amorphous 4:1:1 indium-gallium-zinc oxide, O atom (bonded to 3 In and 1 Zn; 3.84 Å from the defect) at an O vacancy holding one H (charge +1; as H on metal; the missing O was bonded to 3 In; nearest metals In at 2.1 Å, In at 2.2 Å, In at 2.9 Å, In at 3.7 Å and In at 3.7 Å)
functional: LAK on r2SCAN geometries
remark: such values missed their lab check; a learned potential made the glass
¹⁷O quadrupolar coupling constant C_Q: -1.22 MHz

SiH₃CH₃(ads) → SiH₂CH₃(ads) + H(ads) on Si-terminated PtSi(011), axes b < a < c, at an Cl precoverage of 6.3 nm⁻², 1.58 nm² of surface per periodic cell
functional: rev-vdW-DF2
remark: the surface itself rearranges
transition-state Si–H bond length for the bond being broken: 1.95 Å
ν‡ (magnitude of the imaginary frequency, fixed slab): 224 cm-1
net charge on the adsorbate at the saddle point (Bader partitioning): 0.36 e
E_ZPE(TS) − E_ZPE(IS): -0.01 eV

Mg replacing Hf near the interface of an amorphous HfO₂ layer on amorphous SiO₂, interface 2, 0.2 Å into amorphous SiO₂, O coordination 7, Fermi energy at the top of the a-HfO₂ valence band, referenced to hcp Mg and hcp Hf
functional: HSE
remark: one site in one model; includes a wider rearrangement of the stack; not converged with the cell's size; a hybrid's energy for a metal is a doubtful reference; not checked against measurements
E_f (q = 0): 5.92 eV

elementary step CHCHCHCHCH* → CHCHCHCHC* + H* at the Al/Ru-terminated (110) surface of RuAl
functional: harmonic transition-state theory on r2SCAN+rVV10//rev-vdW-DF2
remark: the same calculation in rev-vdW-DF2 missed its lab check on barriers; the slab's lower magnetic state isn't used
log10 of the forward rate constant in s⁻¹ at 200 °C: 12.3
log10 of the forward rate constant in s⁻¹ at 300 °C: 12.6
log10 of the forward rate constant in s⁻¹ at 400 °C: 12.8
base-10 logarithm of the per-site reverse rate constant in s⁻¹ at 300 °C and unit coverages: 6.2

Fe (iron) (No. 229), B trapped at a vacancy, ferromagnetic, B with 14 Fe neighbors
functional: RPBE
remark: not checked against measurements
vacancy trapping energy of interstitial boron neglecting zero-point energy (positive when trapping is favorable): 2.08 eV
interstitial B–vacancy binding energy including zero-point energy (positive = attractive): 2.17 eV

an O vacancy near the interface of SiO2 on the polar faces of Al0.25Ga0.75N, 5.9 Å into the amorphous SiO2 from interface 1, the metal face, (0001), of Al0.25Ga0.75N against SiO2, total charge 0, reaction: among the atoms of Si-Si + a free H atom, a step that forms Si-H
functional: r2SCAN+rVV10
remark: one path at one site in one model; the start was held apart, and is no minimum; not checked against measurements
ΔE_rxn: -3.07 eV

diffusion of the pair of substitutional Zr and a vacancy on Al sites along the Σ3 (112)[1-10] symmetric tilt grain boundary in L12 Al3Sc
functional: GGA-PBEsol
remark: not checked against measurements
energy barrier to migration along [11̄0]: 2.66 eV
energy barrier to migration along [111̄]: 2.65 eV
lowest-direction migration energy relative to bulk: 1.60 eV
migration barrier in the easiest direction minus the bulk's, plus the segregation energy: -0.62 eV

AlSc (No. 221), vacancy-mediated migration of Sb, substituting for Al, as a complex with a vacant Al site
functional: r²SCAN
remark: not checked against measurements; the whole cell distorts, so it may depend on the cell's size; an upper bound; activation energies built on it missed their lab check
barrier to long-range 3D migration: 2.73 eV
energy of the highest solute–vacancy exchange transition state above the lowest-energy solute–vacancy pair: 2.17 eV